Q: What does rev-vdW-DF2//r2SCAN+rVV10 give for ZrF4 adsorbed on the hydroxylated (0001) surface of α-Al2O3, with 15.3 bridging OH groups per nm² (coverage 0.73 × 10¹⁴ cm⁻², molecular state) (remark: not checked against measurements)?
A: The adsorption energy (negative if bound) is -2.02 eV.

Task: estimate the optB88-vdW//rev-vdW-DF2 result for NH3* → NH2* + H* on Mo(110) precovered with 2.9 (CH3)3CN/nm² (1.75 nm² surface supercell) (remark: the same calculation in rev-vdW-DF2 missed its lab check on clean surfaces' barriers).
Answer: activation barrier from the adsorbed reactant 0.71 eV and reverse activation barrier from the separately adsorbed products 1.70 eV

Q: What does PBE0-D3(BJ)/SMD//B3LYP-D4 give for the wet-chemical oxidation of the Ge-Si bond in native-oxide-capped SiGe (Ge(OSiH3)2(SiH3)-SiH3 cluster) by aqueous PAA (peracetic acid) (reactants plus 3 explicit H2O, etchant conc. 1 M, multistep oxidative route) (remark: this method missed its lab check; the change with temperature is unreliable; ωB97M-V's barriers for Ge and SiGe are far above those from measured etch rates)?
A: The log10 of the Eyring rate per bond in s⁻¹ (80 °C, 1 mol/L of etchant) is -0.4.

Task: estimate the a collision-limit estimate on ωB97M-V//PBE0-D3(BJ) with Lindemann falloff result for the gas-phase reaction CHCCHCCF2 → CHCCCCF2 + H (remark: not checked against measurements).
Answer: log10 of an upper bound on the rate constant in s⁻¹ (300 °C, in 100 Pa of N2) -14.7

Q: What does transition-state theory on r2SCAN+rVV10 give for the reaction Ru(EtCp)(NC4H4) → Ru(EtCp)* + NC4H4* (Ru(EtCp)(NC4H4) = (ethylcyclopentadienyl)(pyrrolyl)ruthenium) on W(110) (clean surface) (at a gas pressure of 10 Pa, in a 1.13 nm² simulation cell) (remark: this method missed its lab check on sticking probabilities; a higher saddle may lie on the way; crowded by its periodic images; the adsorbed molecule has a nearly broken bond; the product can fall back, so it assumes a further step that takes 1 s)?
A: The log10 of the net rate per site in s⁻¹, ignoring competing reactions (150 °C) is -4.9, the log10 of the net rate per site in s⁻¹, ignoring competing reactions (250 °C) is -3.9, the log10 of the net rate per site in s⁻¹, ignoring competing reactions (350 °C) is -3.3 and the log10 of the net rate per site in s⁻¹, ignoring competing reactions (450 °C) is -2.9.

Task: estimate the PBE0-D3(BJ)//ωB97X-D3(BJ) result for gaseous SiEtCl2 (name: dichloro(ethyl)silicon) (remark: this method's mean absolute error is over its lab check's limit).
Answer: adiabatic electron affinity 2.05 eV

Task: estimate the HSE06 on r2SCAN+rVV10 geometries result for wz-ZnO with a cation-site Mg concentration of 66.7% ((0001) film, +2% biaxial strain, one Mg32Zn16O48 SQS, lowest-barrier unconstrained switching path found, 48 f.u.) (remark: not checked against measurements; its saddle is one of uniform reversal).
Answer: switching barrier 62.4 meV per formula unit

Q: What does HSE06 hybrid DFT give for a Sb_Si-Se_Si pair in diamond cubic silicon (Fd-3m) (spin-polarized, total moment 0 μB at charge state +1 and 1 μB at charge state 0) (remark: it has rearranged away from the named sites; such values missed their lab check)?
A: The emission width at 0 K (hole capture at charge 0) is 0.07 eV.

Q: What does r2SCAN+rVV10 give for the reaction SiH2* → SiH* + H* (decomposition of an adsorbed fragment; the group's H moves to a surface Si atom that is bonded to its site) bridging neighbouring atoms of two dimers in one row (Si and Si) on otherwise clean Si(001)-2×1 with one P atom substituted at the nearest equivalent top-layer site that is not bonded to the site (surface cell area 2.36 nm²) (remark: a structure isn't fully relaxed)?
A: The length of the new H-Si bond in the product is 1.49 Å.

Task: estimate the r2SCAN meta-GGA result for a freestanding 0.21 nm thick membrane with (110) surface orientation, made of cubic ruthenium monosilicide (Pm-3m) (1-atomic-layer slab, [001] transport direction, 300 K) (remark: not checked against measurements; magnetic here, unlike the bulk, perhaps spuriously).
Answer: ballistic conductance per width 3.07 G₀/nm, ballistic conductance per cross-sectional area 1.15 ×10¹⁵ S/m², ratio to the bulk's ballistic conductance per area 2.66, ratio to the bulk's conductivity (at the same constant relaxation time) 1.61 and share of the ballistic conductance in the majority spin channel 46 %

Task: estimate the HSE06 ΔSCF on r2SCAN geometries result for an O atom (neighbours Zn at 1.96 Å (which has 4 O), Zn at 1.98 Å (4 O), Zn at 2.02 Å (4 O), Zn at 2.09 Å (5 O)) in amorphous Ga-Zn oxide (Ga:Zn = 1:1) (defect-free, quenched sample 2) (remark: not checked against measurements; a learned potential made the glass).
Answer: core-level O 1s binding-energy shift (relative to its element's mean in the defect-free film) -0.57 eV

Q: What does rev-vdW-DF2 give for isolated Sc atom on a suspended pristine 1H-TaS2 monolayer (remark: the same calculation in r2SCAN+rVV10 missed its lab check)?
A: The binding energy (at its deepest site, against the free atom, positive if bound) is 6.40 eV, the energy relative to the free atom (at the transition state for passing through) is -2.08 eV, the energy relative to bulk Sc (at its deepest site) is -2.28 eV and the energy relative to bulk Sc (at the transition state for passing through) is 2.04 eV.

Q: What does r2SCAN+rVV10 give for MoF6 adsorbed on a full inhibitor layer of pyridine (bound by pyridine → C5H4N* + ½ H2; 4.5 per nm²), less one molecule per cell, on clean (100) surface of TiN (1.78 nm² surface unit cell) (remark: it binds more strongly between the inhibitors; its electronic state is in doubt; the adsorbed precursor is ionized, so this holds only at about one per cell)?
A: The shortest distance from the molecule's F to an inhibitor's H is 2.11 Å.

Task: estimate the ωB97M-V//r2SCAN+rVV10 result for the reaction O-H* + Hf(OiPr)4 → O-Hf(OiPr)3* + iPrOH (Hf(OiPr)4 = tetraisopropoxohafnium) at a full inhibitor layer of acetic acid (bound by AcOH + OH* → C2H3O2* + H2O; 3.4 per nm²) on amorphous SiO2 with 4.1 OH per nm² (1.45 nm² cell) (remark: not checked against measurements; one patch of a glass that a learned potential made; the separated products may be too high; the slab has a lower form).
Answer: reaction energy (from the separated reactants to the separated products) -0.85 eV

Task: estimate the optB88-vdW//r2SCAN+rVV10 result for the reaction [C4H7O2]* + Hf(NMe2)4 → NMe2* + [C4H7O2]Hf(NMe2)3* (Hf(NMe2)4 = tetrakis(dimethylamido)hafnium) at a full inhibitor layer of butanoic acid (bound by nPrCOOH → C4H7O2* + ½ H2; 6.3 per nm²), less one molecule per cell, on bare Ru(0001) (1.57 nm² cell) (remark: not checked against measurements; from a constrained structure, not a true saddle).
Answer: transition-state energy (relative to the separated reactants) 5.26 eV and activation barrier (from the adsorbed state) 6.03 eV

Task: estimate the RPBE result for a Si dangling bond (backed by three Si, a centre of the Pb family) near the interface of Si(110) topped by SiO2 and then HfO2 (0.7 Å into the Si from interface 1, the upper (110) face of Si against SiO2, total charge 0, reaction: Si• + H2 → Si-H + H) (remark: one path at one site in one model; the end was held apart, and is no minimum; the same calculation in HSE06 missed its lab check).
Answer: energy of the final state relative to the neutral dangling bond alone and H2 in the gas 1.59 eV

Task: estimate the HISS result for a C_O-H_i pair in monoclinic hafnium oxide (O sublattice position coordinated by 4 Hf atoms, mean separation 2.20 Å, total spin magnetization 1 μB (charge state 0), 0 μB (charge state -1), metastable state of the 0 defect) (remark: one charge is never the lowest (negative U); such barriers missed their lab check, and real ones can be far lower).
Answer: classical capture barrier from the configuration-coordinate curves (electron capture at charge 0) 1.04 eV and Marcus capture barrier (electron capture at charge 0) 1.06 eV

Task: estimate the LAK on r2SCAN geometries result for an O atom (bonded to 3 Ga; 3.56 Å from the defect) at an O vacancy holding one H (charge +1; as H on metal; the missing O was bonded to 1 In and 2 Ga; nearest metals Ga at 1.9 Å, Ga at 1.9 Å, In at 2.7 Å, Zn at 3.4 Å and In at 3.5 Å) in amorphous In-Ga-Zn oxide (In:Ga:Zn = 1:3:2) (remark: such values missed their lab check; a learned potential made the glass).
Answer: quadrupole coupling C_Q of ¹⁷O 4.65 MHz

Q: What does PBE0-D3(BJ)//ωB97X-D3(BJ) give for electron attachment to an isolated V(OH)2 molecule with dissociation into neutral V(OH) and the OH⁻ anion (remark: not checked against measurements)?
A: The thermochemical threshold energy at 0 K is 3.43 eV.

Q: What does r2SCAN+rVV10 give for the etch step (*Ge)(*GeH)(*Si)SiH + HF(g) + HF(g) → (*Ge)(*GeH)(*Si)SiF + HF(g) + H2(g) (HF replacing H, with a second HF as the proton's relay) on Si0.5Ge0.5(100)-2×1 capped with one H per dimer atom (reactant-state bonds at one Si centre: r(Si–H) = 1.49 Å, r(Si–Si) = 2.36 Å, r(Si–Ge) = 2.40/2.45 Å, cell area = 1.22 nm²) (remark: one random arrangement of the alloy)?
A: The zero-point correction to the activation barrier (from the adsorbed state) is -0.11 eV, the zero-point correction to the transition-state energy (relative to the separated reactants) is 0.01 eV, the zero-point correction to the co-adsorption energy of both molecules before reaction is 0.12 eV and the zero-point correction to the reaction energy (from the separated reactants to the separated products) is -0.12 eV.

Q: What does r2SCAN meta-GGA give for Zn_i at the 90° As-core Shockley partial in cubic gallium arsenide (F-43m) (Burgers vector 1/6⟨112⟩, line along ⟨110⟩, glide plane (111), core structure: glide set, with the double-period reconstruction, one defect per 16.0 Å of line) (remark: this method missed its lab check in Si; the core shifts or is rebuilt, so it depends on the defects' spacing; includes the potential of a charged line, which depends on the cell)?
A: The binding energy to the dislocation (positive if they attract, Fermi level 0.2 eV above the valence band) is 1.11 eV and the binding energy to the dislocation (positive if they attract, Fermi level 0.82 eV above the valence band) is 3.05 eV.

Q: What does r2SCAN+rVV10 give for the reaction Si-O + NH3 → Si-NH2 + H-O of one molecule with one Si-O bond in porous OSG (SiCOH) with CH3/Si = 2/3 (Si27C18O45H54 cell) (one bond selected for low ETS, r = 1.64 Å, θ(Si–O–Si) = 128°, nearest neighbors of attacked Si: 3 O and 1 C, of leaving O: 2 Si) (remark: not checked against measurements; the glass is a bond-switching model)?
A: The energy of the molecule beside the bond before it reacts (relative to the free gas and the empty glass) is -0.15 eV.

Task: estimate the transition-state theory on rev-vdW-DF2//r2SCAN+rVV10 result for MoCl5 adsorbed on disordered RuO2 layer on Ru(0001), with 3.8 OH per nm² (a model of ruthenium's native oxide) (at a gas pressure of 10 Pa, in a 1.57 nm² simulation cell) (remark: not checked against measurements; includes a change of the surface's moments; includes a rearrangement of the surface; its electronic state is in doubt; one patch of a glass that a learned potential made).
Answer: log10 of the equilibrium fractional coverage by the intact molecule, ignoring reactions (250 °C) 0.0

Q: What does CCSD(T)//ωB97X-D3(BJ) give for the gas-phase dissociative electron attachment e⁻ + SiMe(NH2)3 → SiMe(NH2)2 + NH2⁻ (remark: not checked against measurements)?
A: The thermochemical threshold energy at 0 K is 4.07 eV.